Simulation summary

At the r2SCAN meta-GGA level, Sc2Pd9Ag [P4/mmm] shows a worst-axis resistivity scaling figure of merit ρ_0 × λ of 14.4 ×10⁻¹⁶ Ω m².
At the r2SCAN meta-GGA level, Ti2NbSnN [Cmcm] (remark: metallic, and in good metals electrons carry most of the heat) shows an electron thermal conductivity k_e at 300 K (WF law) of 15 W/mK, a B/G ratio of 2.98, a longitudinal acoustic velocity of 5.71 km s⁻¹, a shear wave velocity of 2.75 km s⁻¹, an average acoustic velocity of 3.09 km s⁻¹, a T_D of 371 K and a lower limit of lattice thermal conductivity of 1.0 W/mK.
At the r2SCAN meta-GGA level, Sc₂CoAl₈ intermetallic [P4/mmm] shows a shortest Co–Al distance of 2.42 Å, a closest Al–Al contact distance of 2.59 Å and a shortest Sc–Al distance of 2.88 Å.
According to r2SCAN meta-GGA, yttrium iridium germanide (Y₃Ir₂Ge₄) [C2/m] has an intraband plasma frequency of 2.72 eV, a r.m.s. Fermi speed of 3.54 ×10⁵ m/s, a resistivity–mean free path product (ρλ) of 26.1 ×10⁻¹⁶ Ω m², a lowest plasma frequency ω_p of 2.12 eV, an ω_p,max of 3.05 eV and an electrical resistivity times electron mean free path (ρ·λ) for transport along the best axis of 21.9 ×10⁻¹⁶ Ω m².
At the r2SCAN+rVV10 level, strontium erbium copper telluride (SrErCuTe₃) [Cmcm] shows an electron effective mass along the a axis of 0.27 m0, a b-axis electron effective mass of 0.90 m0 and an effective mass of electrons along the crystallographic c axis of 0.92 m0.
At the r2SCAN meta-GGA level, Mg4GaSn2 [I4/mmm] shows a size of the Ga NMR quadrupolar coupling C_Q of 41.5 MHz, a highest Ga NQR frequency of 20.7 MHz, a V_zz(Sn) of -14.6 ×10²¹ V/m² and a η of the EFG at Sn of 0.14.
According to r2SCAN meta-GGA, Au2TiAl [P4/mmm] has a gold 5d occupation number per atom of 9.6, a centre of gravity of the occupied Au 5d states with respect to the Fermi energy of -5.60 eV, a titanium 3d occupation number per atom of 2.9, a centre of gravity of the occupied Ti 3d states with respect to the Fermi energy of -1.75 eV, an aluminum 3p occupation number per atom of 2.5 and a centre of gravity of the occupied Al 3p states with respect to the Fermi energy of -4.85 eV.
At the r2SCAN+rVV10 level, strontium actinium silver telluride (SrAcAgTe₃) [P2₁/m] shows an average Bader charge of Ag of 0.04 e, an average Bader charge of Sr of 1.51 e, an average Bader charge of Ac of 1.89 e and an average Bader charge of Te of -1.15 e.